Compound, Symmetry, Case, Functional, Remark, Result, experiment
Au3Y, Pmmn, -, r2SCAN meta-GGA, -, DOS near E_F (about ±0.4 eV) 0.341 states/eV per atom; Voigt–Reuss–Hill shear modulus 28.32 GPa; Young's modulus (Voigt–Reuss–Hill average) 78.32 GPa; VRH Poisson's ratio 0.383; longitudinal sound velocity v_l (polycrystalline) 3.235 km/s; isotropic aggregate V_S 1.411 km/s, -
LaPt4Ge12, Im-3, "neutral Pt interstitial, 34-atom cell, from the pure elements", MACE-MPA-0 (machine-learned potential), -, formation energy E_f 0.55 eV, -
Al4AuPdY2 (010) surface, Amm2, 8.7 Å thin film, GGA-PBEsol, -, surface energy γ 1.58 J m⁻², -
Mo2S3Te, P2/m, "neutral Te interstitial, 24-atom cell", HSE06+D3(BJ), "doubtful: the cell, or its vacuum, may be too small for this result", theoretical largest eigenvalue gap in the neighborhood of the Fermi level 0.255 eV; theoretical HOMO-LUMO gap 0.255 eV, -
SnTiZr, P-62m, -, PET-MAD-S 1.6 (machine-learned potential), -, single-crystal elastic constant C44 65.38 GPa; VRH Poisson's ratio 0.305; longitudinal sound velocity v_l (polycrystalline) 4.965 km/s; isotropic aggregate V_S 2.629 km/s; θ_D from the mean sound velocity 316.6 K, -
AgAu2 (100) surface, Cmcm, 10.2 Å thin film, GGA-PBEsol, -, vacuum work function 4.85 eV, -
perovskite-type Rh3ScB, -, "neutral Rh interstitial, pure-element reservoirs, 35-atom supercell", r2SCAN meta-GGA, doubtful, formation energy E_f 3.30 eV, -
β-Ni4Mo, -, -, AM05, -, DOS near E_F (about ±0.2 eV) 1.032 states/eV per atom, -
MoWS3Se, -, "neutral S vacancy defect (site 3 of 3) in a sheet, pure-element reservoirs, 36-atom supercell", HSE06 hybrid DFT, -, formation energy E_f 3.22 eV, -
Y3AuAl3Si2, P31m, "neutral Si interstitial, 27-atom cell", HSE06 hybrid DFT, -, DOS near E_F (about ±0.4 eV) 0.319 states/eV per atom, -
ScRh3B4, P63/m, -, vdW-DF2, -, DOS near E_F (about ±0.4 eV) 0.193 states/eV per atom, -
chalcopyrite CdSnP2, I-42d, "Bi substituting for P, 1 in 16", MS1, doubtful: it includes the strain energy of another functional's geometry, substitutional energy 0.83 eV, -
MoTa7, R-3m, -, GGA-PBEsol, without LO-TO splitting, highest-frequency Γ mode without LO–TO splitting 192 cm-1, -
BiAgFr2I6, Fm-3m, -, MS-B86bl, -, theoretical largest eigenvalue gap in the neighborhood of the Fermi level 0.787 eV; theoretical HOMO-LUMO gap 0.787 eV, -
delta-SnAu, -, -, r²SCAN+SOC, -, DOS near E_F (about ±0.4 eV) 0.335 states/eV per atom, -
Rh2Al5, P63/mmc, "W substituting for Rh (12-fold site), 1 in 8", r2SCAN meta-GGA, -, DOS near E_F (about ±0.4 eV) 0.289 states/eV per atom, -
Mo8V3 (100) surface, C2/m, 9.4 Å thin film, GGA-PBEsol, -, DOS near E_F (about ±0.2 eV) 0.841 states/eV per atom, -
silicon disulfide (SiS2), P21/c, -, PBEsol+D3, -, theoretical largest eigenvalue gap in the neighborhood of the Fermi level 2.923 eV; theoretical HOMO-LUMO gap 2.923 eV, -
BeLi2SiTe4, I-4, "substitutional Al on the Be site, substituted fraction x = 1/4", r2SCAN meta-GGA, -, substitutional energy 0.77 eV, -
RuWNb2O8 (010) surface, Cmmm, 3.4 Å thin film, r2SCAN meta-GGA, "doubtful: a missing or small moment may come from starting with too little spin, or none", theoretical band gap E_g 0.00 eV, -
Li2CaY3S6, C2/m, -, SG4, -, DOS near E_F (about ±0.4 eV) 0.212 states/eV per atom; mixing enthalpy with respect to R-3m CaYS2 and R-3m LiYS2 -3.318 meV atom⁻¹, -
Ga2Zn6Ag3BO12, I222, -, DFT-LDA, doubtful: it includes the strain energy of another functional's geometry, mixing enthalpy with respect to I-42m AgZn2BO4 and I-42m AgZn2GaO4 6.766 meV atom⁻¹, -
Sn2Pt4YCa (11-20) surface, P-6m2, 6.8 Å thin film, HSE06 hybrid DFT, -, vacuum work function 3.98 eV, -
GaInO3 II, -, "substitutional Pd on the In site, substituted fraction x = 1/8", TASK, -, theoretical largest eigenvalue gap in the neighborhood of the Fermi level 1.073 eV; theoretical HOMO-LUMO gap 0.794 eV, "undoped GaInO3 (β-Ga2O3 type, C2/m): band gap 3.3 eV (approximate)"
InAgZr2 (110) surface, P4/mmm, 8.8 Å thin film, HLE17, doubtful, DOS near E_F (about ±0.2 eV) 1.369 states/eV per atom, -
HgCuAgGeS4, I-4, "substitutional Cl on the S site, substituted fraction x = 1/16", HSE06 hybrid DFT, doubtful: it includes the strain energy of another functional's geometry, substitutional energy 0.73 eV, -
Ti3Ga2N, P4132, "(001) surface, 6.8 Å film", r²SCAN+rVV10, -, DOS near E_F (about ±0.2 eV) 0.659 states/eV per atom, -
GaIn6PAs6, P1, "neutral In vacancy defect (site 4 of 6), pure-element reservoirs, 42-atom supercell", PET-OMat-S (machine-learned potential), -, formation energy E_f 3.25 eV, -
SnAg3, -, "slab cut parallel to the (0001) plane, thickness: approx. 7 Å", DFT-LDA, doubtful, DOS near E_F (about ±0.2 eV) 0.322 states/eV per atom, -
lutetium(III) telluride (Lu2Te3), R-3, -, PET-OMAD-S (machine-learned potential), -, mean atomic volume 32.2 Å³/atom, -
Fe8MoHf3, Cm, "neutral Fe vacancy defect (site 2 of 4), 36-atom host supercell", BEEF-vdW, -, DOS near E_F (about ±0.4 eV) 1.173 states/eV per atom; spin polarisation near the Fermi level -3.48 %; net spin magnetisation per cell 32.98 μB; maximum local spin moment 1.739 μB, -
Cu4Pd8Y, C2/m, "neutral Cu vacancy defect, pure-element reservoirs, 26-atom supercell", r²SCAN+D3(BJ), doubtful: it includes the strain energy of another functional's geometry, formation energy E_f 1.50 eV, -